DFT results

Q: What does r2SCAN meta-GGA give for a single Cl atom inserted into amorphous Ru70Ta30 (mean over cells, most stable site half filled in equilibrium with ideal Cl2 gas) (remark: not checked against measurements; a most stable site has a host atom moved to another place, and a lower one may have been missed; a learned potential made the glass)?
A: The log₁₀[p_gas(25 °C)/bar] is 41.9, the log₁₀[p_gas(100 °C)/bar] is 35.3 and the log₁₀[p_gas(400 °C)/bar] is 23.6.